DFT results

GaCuC₄P₃N [#160]
functional: DD-r2SCANH
computed band gap Eg: 5.29 eV

TaWSe3Te [P3m1]
functional: rev-vdW-DF2
computed band gap Eg: 0.00 eV

CdMgSe₂ [#8]
functional: TASK
computed band gap Eg: 3.18 eV

CsLiGeF6 [P312]
functional: HSE
computed band gap Eg: 8.48 eV